formula; space group; system; functional; remark; result
Al₃Sc (scandium trialuminide); #221; migration of the fluorine interstitial; RPBE + harmonic transition-state theory on rescaled r2SCAN geometries and vibrations; not checked against measurements; "log10 of the diffusivity in m²/s (100 °C) -13.2; log10 of the diffusivity in m²/s (400 °C) -10.3; log10 of the diffusivity in m²/s (800 °C) -8.9; activation energy of diffusion (Arrhenius slope at 400 °C) 0.48 eV; log10 of the diffusion prefactor D0 in m²/s (400 °C) -6.6"
TaN (tantalum(III) nitride); #187; migration of the carbon interstitial, C on the N site with that atom kicked out in the ground state, along the fastest diffusion direction, in the (001) plane; PBEsol + harmonic transition-state theory on rescaled r2SCAN geometries and vibrations; "not checked against measurements; a lower path may have been missed; most of the impurity would be trapped at vacancies, so a measured diffusivity would be lower"; "log10 of the diffusivity in m²/s (100 °C) -38.6; log10 of the diffusivity in m²/s (400 °C) -24.3; log10 of the diffusivity in m²/s (800 °C) -17.7; activation energy of diffusion (Arrhenius slope at 400 °C) 2.38 eV; log10 of the diffusion prefactor D0 in m²/s (400 °C) -6.5"
IrO₂ (iridium(IV) oxide); #136; migration of the fluorine interstitial, in the (001) plane, where transport is slowest; PBEsol + harmonic transition-state theory on rescaled r2SCAN geometries and vibrations; "not checked against measurements; most of the impurity would be trapped at vacancies, so a measured diffusivity would be lower"; "log10 of the diffusivity in m²/s (100 °C) -35.6; log10 of the diffusivity in m²/s (400 °C) -22.5; log10 of the diffusivity in m²/s (800 °C) -16.4; activation energy of diffusion (Arrhenius slope at 400 °C) 2.19 eV; log10 of the diffusion prefactor D0 in m²/s (400 °C) -6.1"
TiSi₂ (titanium disilicide); #70; migration of the sulfur interstitial, stable configuration: substitutional S plus the Si it ejects, parallel to [001], the direction of highest diffusivity, shortest cell edge a, longest c; r2SCAN + harmonic transition-state theory; "not checked against measurements; most of the impurity would be trapped at vacancies, so a measured diffusivity would be lower"; "log10 of the diffusivity in m²/s (100 °C) -23.5; log10 of the diffusivity in m²/s (400 °C) -15.8; log10 of the diffusivity in m²/s (800 °C) -12.3; activation energy of diffusion (Arrhenius slope at 400 °C) 1.27 eV; log10 of the diffusion prefactor D0 in m²/s (400 °C) -6.3"
Fe (elemental iron); #229; migration of the hydrogen interstitial, FM, without tunneling; PBEsol + harmonic transition-state theory on rescaled RPBE geometries and vibrations; "the same calculation in RPBE missed its lab check on activation energies; rough, as the barrier is comparable to kT"; "log10 of the diffusivity in m²/s (100 °C) -7.8; log10 of the diffusivity in m²/s (400 °C) -7.4; log10 of the diffusivity in m²/s (800 °C) -7.2; activation energy of diffusion (Arrhenius slope at 400 °C) 0.08 eV; log10 of the diffusion prefactor D0 in m²/s (400 °C) -6.8"
one fluorine atom introduced into the amorphous WN structure; -; average over simulation cells, without tunneling correction; PBEsol + harmonic transition-state theory on rescaled r2SCAN geometries and vibrations; "not checked against measurements; a cell of the glass isn't fully settled; for H in metallic glasses such barriers are mostly above the measured ones; a learned potential made the glass; may be off by several orders of magnitude"; "log10 of the diffusivity in m²/s (25 °C) -52.7; log10 of the diffusivity in m²/s (100 °C) -43.4; log10 of the diffusivity in m²/s (400 °C) -27.1"
Ni₃Si (trinickel silicide); #221; migration of the hydrogen interstitial, without tunneling correction; PBEsol + harmonic transition-state theory on rescaled r2SCAN geometries and vibrations; not checked against measurements; "log10 of the diffusivity in m²/s (100 °C) -23.7; log10 of the diffusivity in m²/s (400 °C) -15.4; log10 of the diffusivity in m²/s (800 °C) -11.6; activation energy of diffusion (Arrhenius slope at 400 °C) 1.38 eV; log10 of the diffusion prefactor D0 in m²/s (400 °C) -5.1"
TiAl (titanium monoaluminide); #123; migration of the fluorine interstitial, in the direction of most rapid transport, [001]; r2SCAN + harmonic transition-state theory; "not checked against measurements; run without spin, though r2SCAN would give the crystal moments"; "log10 of the diffusivity in m²/s (100 °C) -15.3; log10 of the diffusivity in m²/s (400 °C) -11.1; log10 of the diffusivity in m²/s (800 °C) -9.2; activation energy of diffusion (Arrhenius slope at 400 °C) 0.69 eV; log10 of the diffusion prefactor D0 in m²/s (400 °C) -6.0"
Pd (palladium); #225; migration of the nitrogen interstitial; PBEsol + harmonic transition-state theory on rescaled r2SCAN geometries and vibrations; "the same calculation in r2SCAN missed its lab check on diffusivities; run without spin, though r2SCAN would give the crystal moments"; "log10 of the diffusivity in m²/s (100 °C) -21.2; log10 of the diffusivity in m²/s (400 °C) -14.6; log10 of the diffusivity in m²/s (800 °C) -11.6; activation energy of diffusion (Arrhenius slope at 400 °C) 1.09 eV; log10 of the diffusion prefactor D0 in m²/s (400 °C) -6.4"
Ag (metallic silver); #225; migration of the fluorine interstitial; r2SCAN + harmonic transition-state theory; "not checked against measurements; most of the impurity would be trapped at vacancies, so a measured diffusivity would be lower"; "log10 of the diffusivity in m²/s (100 °C) -10.7; log10 of the diffusivity in m²/s (400 °C) -8.8; log10 of the diffusivity in m²/s (800 °C) -7.9; activation energy of diffusion (Arrhenius slope at 400 °C) 0.31 eV; log10 of the diffusion prefactor D0 in m²/s (400 °C) -6.4"
CoAl (cobalt monoaluminide); #221; migration of the carbon interstitial; PBEsol + harmonic transition-state theory on rescaled r2SCAN geometries and vibrations; "not checked against measurements; run without spin, though r2SCAN would give the crystal moments"; "log10 of the diffusivity in m²/s (100 °C) -15.1; log10 of the diffusivity in m²/s (400 °C) -11.3; log10 of the diffusivity in m²/s (800 °C) -9.5; activation energy of diffusion (Arrhenius slope at 400 °C) 0.65 eV; log10 of the diffusion prefactor D0 in m²/s (400 °C) -6.4"
RuAl; Pm-3m; S migration by the interstitial mechanism; PBEsol + harmonic transition-state theory on rescaled r2SCAN geometries and vibrations; "not checked against measurements; most of the impurity would be trapped at vacancies, so a measured diffusivity would be lower"; "log10 of the diffusivity in m²/s (100 °C) -21.5; log10 of the diffusivity in m²/s (400 °C) -14.5; log10 of the diffusivity in m²/s (800 °C) -11.3; activation energy of diffusion (Arrhenius slope at 400 °C) 1.16 eV; log10 of the diffusion prefactor D0 in m²/s (400 °C) -5.8"
RhAl (rhodium aluminide); #221; migration of the chlorine interstitial; RPBE + harmonic transition-state theory on rescaled r2SCAN geometries and vibrations; "not checked against measurements; the small cell strains the interstitial, raising its energy; the small cell strains the saddle, raising its energy; most of the impurity would be trapped at vacancies, so a measured diffusivity would be lower"; "log10 of the diffusivity in m²/s (100 °C) -11.8; log10 of the diffusivity in m²/s (400 °C) -9.6; log10 of the diffusivity in m²/s (800 °C) -8.6; activation energy of diffusion (Arrhenius slope at 400 °C) 0.36 eV; log10 of the diffusion prefactor D0 in m²/s (400 °C) -6.9"
Mo; Im-3m; C migration by the interstitial mechanism; r2SCAN+rVV10 + harmonic transition-state theory on rescaled r2SCAN geometries and vibrations; the same calculation in r2SCAN missed its lab check on diffusivities; "log10 of the diffusivity in m²/s (100 °C) -24.8; log10 of the diffusivity in m²/s (400 °C) -16.7; log10 of the diffusivity in m²/s (800 °C) -12.9; activation energy of diffusion (Arrhenius slope at 400 °C) 1.35 eV; log10 of the diffusion prefactor D0 in m²/s (400 °C) -6.6"
Ti₂AlC; #194; migration of the boron interstitial, transport along [001], the axis of lowest mobility; r2SCAN + harmonic transition-state theory; not checked against measurements; "log10 of the diffusivity in m²/s (100 °C) -47.5; log10 of the diffusivity in m²/s (400 °C) -29.0; log10 of the diffusivity in m²/s (800 °C) -20.5; activation energy of diffusion (Arrhenius slope at 400 °C) 3.06 eV; log10 of the diffusion prefactor D0 in m²/s (400 °C) -6.1"
Pt (platinum); #225; migration of the chlorine interstitial; PBEsol + harmonic transition-state theory on rescaled r2SCAN geometries and vibrations; "not checked against measurements; run without spin, though r2SCAN would give the crystal moments; the small cell strains the interstitial, raising its energy; the small cell strains the saddle, raising its energy; most of the impurity would be trapped at vacancies, so a measured diffusivity would be lower"; "log10 of the diffusivity in m²/s (100 °C) -19.0; log10 of the diffusivity in m²/s (400 °C) -13.4; log10 of the diffusivity in m²/s (800 °C) -10.7; activation energy of diffusion (Arrhenius slope at 400 °C) 0.95 eV; log10 of the diffusion prefactor D0 in m²/s (400 °C) -6.3"
Ti₂N (dititanium nitride); #136; migration of the fluorine interstitial, in the direction of most rapid transport, [001]; r2SCAN + harmonic transition-state theory; not checked against measurements; "log10 of the diffusivity in m²/s (100 °C) -9.1; log10 of the diffusivity in m²/s (400 °C) -8.3; log10 of the diffusivity in m²/s (800 °C) -7.9; activation energy of diffusion (Arrhenius slope at 400 °C) 0.14 eV; log10 of the diffusion prefactor D0 in m²/s (400 °C) -7.2"
one oxygen atom introduced into the amorphous TaC structure; -; average over simulation cells, without tunneling correction; RPBE + harmonic transition-state theory on rescaled r2SCAN geometries and vibrations; "not checked against measurements; the glass itself settled at a site, which makes this unsure; a most stable site has a host atom moved to another place, and a lower one may have been missed; for H in metallic glasses such barriers are mostly above the measured ones; a learned potential made the glass; may be off by several orders of magnitude"; "log10 of the diffusivity in m²/s (25 °C) -60.0; log10 of the diffusivity in m²/s (100 °C) -49.3; log10 of the diffusivity in m²/s (400 °C) -30.3"
Zr (zirconium); #194; migration of the hydrogen interstitial, slowest diffusion direction, almost isotropic, tunneling neglected; PBEsol + harmonic transition-state theory on rescaled r2SCAN geometries and vibrations; the same calculation in r2SCAN missed its lab check on activation energies; "log10 of the diffusivity in m²/s (100 °C) -12.6; log10 of the diffusivity in m²/s (400 °C) -9.7; log10 of the diffusivity in m²/s (800 °C) -8.4; activation energy of diffusion (Arrhenius slope at 400 °C) 0.46 eV; log10 of the diffusion prefactor D0 in m²/s (400 °C) -6.2"
Mo₃Si (trimolybdenum silicide); #223; migration of the hydrogen interstitial, without tunneling correction; r2SCAN + harmonic transition-state theory; not checked against measurements; "log10 of the diffusivity in m²/s (100 °C) -10.2; log10 of the diffusivity in m²/s (400 °C) -8.6; log10 of the diffusivity in m²/s (800 °C) -7.9; activation energy of diffusion (Arrhenius slope at 400 °C) 0.26 eV; log10 of the diffusion prefactor D0 in m²/s (400 °C) -6.6"
one hydrogen atom introduced into the amorphous TiSi structure; -; average over simulation cells, without tunneling correction; PBEsol + harmonic transition-state theory on rescaled r2SCAN geometries and vibrations; "not checked against measurements; for H in metallic glasses such barriers are mostly above the measured ones; a learned potential made the glass; may be off by several orders of magnitude"; "log10 of the diffusivity in m²/s (25 °C) -24.8; log10 of the diffusivity in m²/s (100 °C) -21.1; log10 of the diffusivity in m²/s (400 °C) -14.5"
OsAl; #221; migration of the chlorine interstitial; r2SCAN+rVV10 + harmonic transition-state theory on rescaled r2SCAN geometries and vibrations; "not checked against measurements; the small cell strains the saddle, raising its energy; the barrier differs much at the rougher settings that chose the path; most of the impurity would be trapped at vacancies, so a measured diffusivity would be lower"; "log10 of the diffusivity in m²/s (100 °C) -20.9; log10 of the diffusivity in m²/s (400 °C) -14.4; log10 of the diffusivity in m²/s (800 °C) -11.4; activation energy of diffusion (Arrhenius slope at 400 °C) 1.08 eV; log10 of the diffusion prefactor D0 in m²/s (400 °C) -6.4"
Pd2Si; P-62m; N migration by the interstitial mechanism, in the fastest direction, along [001]; PBEsol + harmonic transition-state theory on rescaled r2SCAN geometries and vibrations; "not checked against measurements; one saddle of the network is mostly a move of host atoms, with an assumed prefactor"; "log10 of the diffusivity in m²/s (100 °C) -21.8; log10 of the diffusivity in m²/s (400 °C) -15.1; log10 of the diffusivity in m²/s (800 °C) -12.0; activation energy of diffusion (Arrhenius slope at 400 °C) 1.11 eV; log10 of the diffusion prefactor D0 in m²/s (400 °C) -6.8"
Rh (elemental rhodium); #225; migration of the helium interstitial; r2SCAN + harmonic transition-state theory; "not checked against measurements; rough, as the barrier is comparable to kT; most of the impurity would be trapped at vacancies, so a measured diffusivity would be lower"; "log10 of the diffusivity in m²/s (100 °C) -9.3; log10 of the diffusivity in m²/s (400 °C) -8.5; log10 of the diffusivity in m²/s (800 °C) -8.1; activation energy of diffusion (Arrhenius slope at 400 °C) 0.14 eV; log10 of the diffusion prefactor D0 in m²/s (400 °C) -7.4"